PET-OMAD-S (machine-learned potential) gives B5N3AsP (space group Amm2) a bulk modulus K of 144 GPa. PET-MAD-S 1.6 (machine-learned potential) gives TiVW6 (space group P4/mmm) a bulk modulus K of 215 GPa. SevenNet-0 (machine-learned potential) predicts that MgCdZn2Te4 (space group P-42m) has a bulk modulus K of 38 GPa. PET-OMAD-S (machine-learned potential) predicts that Cd3Zn2STe4 (space group Imm2) has a bulk modulus K of 46 GPa.